Simulation summary

hybrid DFT (HSE06) predicts that the vacancy-Te pair (V_{Ga}–Te_{P}) in gallium phosphide (GaP) (charge -1, spin 1/2, about Cs symmetry, nucleus: P with 3 Ga at 2.31 to 2.33 Å, 3.73 Å from the atom with the most spin, mean of 2 alike) (remark: the isotropic part lacks core polarization) has an isotropic component of the phosphorus-31 hyperfine tensor of 60.6 MHz and a ³¹P dipolar HFC A_dip (A∥ = A_iso + 2A_dip) of 10.6 MHz.